r2SCAN+SOC gives a neutral vacant Pd site (VPd) in BaCa$_{3}$Pd [Pm$\bar{3}$m] (cell size N$_{atoms}$ = 40) an electronic density of states near the Fermi level (within about 0.4 eV) of 0.881 states/eV per atom.
r2SCAN+SOC predicts that Hg at the Ga position (HgGa) in TlSe-type InGaSe$_{2}$ [I4/mcm] (1 in every 8 substituted) has an electronic density of states near the Fermi level (within about 0.4 eV) of 0.216 states/eV per atom.